We ran transition-state theory on HSE06-D3(BJ)//r2SCAN+rVV10 on the reaction Si2H6(g) → SiH3* + SiH3* (dissociative adsorption; the two halves go to facing atoms of two dimer rows) at whichever two nearby dimer atoms give the lowest path (bare Si and bare Si) on clean Si(001)-2×1 at an in-plane strain of −1.5% (2.29 nm² cell) (remark: r2SCAN+rVV10 missed its lab check on barriers; a state with two lone dangling bonds may have a lower, spin-polarized form) and found that its log10 of the reaction rate per free site in s⁻¹ from the gas at 1 Torr and 400 °C is 4.1, its log10 of the reaction rate per free site in s⁻¹ from the gas at 1 Torr and 600 °C is 3.7, its log10 of the reaction rate per free site in s⁻¹ from the gas at 1 Torr and 800 °C is 3.4, its log10 of the reaction rate per free site in s⁻¹ from the gas at 1 Torr and 1000 °C is 3.3, its log10 k (s⁻¹) for barrier crossing from the adsorbed state, 400 °C is 8.9 and its log10 k (s⁻¹) for barrier crossing from the adsorbed state, 600 °C is 9.7.

We ran transition-state theory on RPBE//r2SCAN+rVV10 on the reaction O-MoCl4* + GeH4 → O-MoHCl3* + GeH3Cl (ligand swap with a co-reactant; following O-H* + MoCl5 → O-MoCl4* + HCl; the grafted Mo is bonded to one O of the surface) on α-cristobalite SiO2(101) with 4.9 single silanols per nm² (1.63 nm² cell) (remark: not checked against measurements) and found that its log10 of the reaction rate per free site in s⁻¹ from the gas at 1 Torr and 100 °C is -14.1, its log10 of the reaction rate per free site in s⁻¹ from the gas at 1 Torr and 200 °C is -10.7, its log10 of the reaction rate per free site in s⁻¹ from the gas at 1 Torr and 300 °C is -8.4 and its log10 of the reaction rate per free site in s⁻¹ from the gas at 1 Torr and 400 °C is -6.8.

We ran transition-state theory on ωB97M-V//r2SCAN+rVV10 on the reaction P(SiH3)3(g) + Cl* → P(SiH3)2* + SiH3Cl(g) (exchange with a surface group; the two bonds swap partners) at a surface Ge atom next to Ge on Si(001)-2x1:Cl (2.36 nm² cell) (remark: not checked against measurements) and found that its log10 of the reaction rate per free site in s⁻¹ from the gas at 1 Torr and 400 °C is -5.7, its log10 of the reaction rate per free site in s⁻¹ from the gas at 1 Torr and 600 °C is -4.6, its log10 of the reaction rate per free site in s⁻¹ from the gas at 1 Torr and 800 °C is -4.0, its log10 of the reaction rate per free site in s⁻¹ from the gas at 1 Torr and 1000 °C is -3.5, its log10 k (s⁻¹) for barrier crossing from the adsorbed state, 400 °C is 3.0 and its log10 k (s⁻¹) for barrier crossing from the adsorbed state, 600 °C is 4.5.

When the etch step (*Ge)(*GeH)2GeF + HF(g) → (*Ge)(*GeH)GeF2 + *GeH2 (HF breaking the Ge-Ge chain bond) on H/Ge(110) at a coverage of one H on every top-layer Ge atom (1.36 nm² cell) is calculated with transition-state theory on HSE06-D3(BJ)//r2SCAN+rVV10 (remark: r2SCAN+rVV10 missed its lab check on barriers), the log10 of the reaction rate per free site in s⁻¹ from the gas phase at 1 Torr and 25 °C is -26.1, the log10 of the reaction rate per free site in s⁻¹ from the gas phase at 1 Torr and 250 °C is -13.5, the log10 of the reaction rate per free site in s⁻¹ from the gas phase at 1 Torr and 600 °C is -6.8, the log₁₀ of the surface reaction rate constant k (s⁻¹) from the adsorbed state at 25 °C is -23.1, the log₁₀ of the surface reaction rate constant k (s⁻¹) from the adsorbed state at 250 °C is -8.0 and the log₁₀ of the surface reaction rate constant k (s⁻¹) from the adsorbed state at 600 °C is 0.1.

We ran transition-state theory on rev-vdW-DF2//r2SCAN+rVV10 on the reaction N-SiH2I* + N → N-SiHI* + NH (hydrogen abstraction by a radical; following N-H* + SiH2I2 → N-SiH2I* + HI; the grafted Si is bonded to one NH of the surface) on β-Si3N4(0001) slab with 6.0 NH2 and 6.0 NH surface sites per nm² (1.50 nm² cell) (remark: not checked against measurements) and found that its log10 of the reaction rate per free site (s⁻¹) from the gas phase at 1 Torr and 100 °C is 4.7, its log10 of the reaction rate per free site (s⁻¹) from the gas phase at 1 Torr and 200 °C is 4.7, its log10 of the reaction rate per free site (s⁻¹) from the gas phase at 1 Torr and 300 °C is 4.7, its log10 of the reaction rate per free site (s⁻¹) from the gas phase at 1 Torr and 400 °C is 4.8 and its log10 k for the surface reaction of the adsorbed reactant (k in s⁻¹, 100 °C) is 10.8.

We ran transition-state theory on HSE06-D3(BJ)//r2SCAN+rVV10 on the etch step CF3I(g) → CF3 (on 1 Hf and 1 O) + I (on 1 Hf) (CF3I breaking its C-I bond) on clean a-HfO2 (1.19 nm² cell) (remark: not checked against measurements; one patch of a glass that a learned potential made) and found that its log10 of the reaction rate per free site (s⁻¹) from the gas at 1 Torr and 250 °C is -9.2, its log10 of the reaction rate per free site (s⁻¹) from the gas at 1 Torr and 600 °C is -4.9, its log10 k (k in s⁻¹) at 25 °C, starting from the adsorbed state is -21.4, its log10 k (k in s⁻¹) at 250 °C, starting from the adsorbed state is -6.8 and its log10 k (k in s⁻¹) at 600 °C, starting from the adsorbed state is 0.9.